Computed values

| crystal | symmetry | theory | ΔV/V (AFQMC − DFT) [%] |
|---|---|---|---|
| K$_2$TiO$_2$S | Cmcm, orthorhombic | AFQMC on the volume (against r2SCAN+rVV10) | 1.3 |
| LuZrO$_3$F | R-3m, rhombohedral | AFQMC on the volume (against r2SCAN) | 0.5 |
| rhombohedral CsGeI$_3$ | - | AFQMC on the volume (against r2SCAN) | -3.4 |
| beta-MoSi$_2$ | - | AFQMC on the volume (against r2SCAN) | 1.6 |